Computed values

barium lanthanum gold selenide (BaLaAuSe$_3$) [Cmcm, no. 63]; r2SCAN+rVV10; constant-volume specific heat (Cv, 298 K) 0.205 J/g·K
K$_2$S$_2$O$_5$ [P2$_1$/m, no. 11]; r2SCAN meta-GGA; constant-volume specific heat (Cv, 298 K) 0.750 J/g·K
Sr$_2$Co(SeO$_3$)$_3$ [P$\bar{1}$, no. 2]; r2SCAN+U; constant-volume specific heat (Cv, 298 K) 0.477 J/g·K
scandium selenide (ScSe$_2$) [C2/m, no. 12]; r2SCAN meta-GGA; constant-volume specific heat (Cv, 298 K) 0.349 J/g·K